ferroelectric orthorhombic hafnia, substitutional C on the O site, q = +3, 4-coordinate O site, point group C1 | r²SCAN | interatomic distance d_C–O from the defect C, averaged over 2 adjacent O atoms 1.400 Å | total spin moment m_spin 1 μB